{"formula": "clean (111) surface of germanium in its 2×2 adatom reconstruction", "case": "reaction B2H6(g) → BH3* + BH3(g) (dissociative adsorption; one BH3 stays on the Ge rest atom) at an adatom and the nearest rest atom (bare Ge and bare Ge), cell cross-section 1.66 nm² parallel to the surface", "xc": "r²SCAN+rVV10", "B-Ge bond length of the newly formed bond in the product [Å]": 2.08}
{"formula": "Si0.75Ge0.25(001) 2×1 surface with spectator H adatoms away from the reaction site, its in-plane lattice fixed to that of Si (−1.0% strain)", "case": "reaction B2H6(g) → BH3* + BH3(g) (dissociative adsorption) at the two atoms of one dimer (bare Ge and bare Ge), cell cross-section 2.36 nm² parallel to the surface", "xc": "r²SCAN+rVV10", "remark": "one random arrangement of the alloy", "B-Ge bond length of the newly formed bond in the product [Å]": 2.12}
{"formula": "H-covered Si(001)-2×1", "case": "reaction BH3(g) + H* → BH2* + H2(g) (exchange with a surface group; the two bonds swap partners) at a surface Ge atom next to Ge, cell cross-section 2.36 nm² parallel to the surface", "xc": "r²SCAN+rVV10", "B-Ge bond length of the newly formed bond in the product [Å]": 1.98}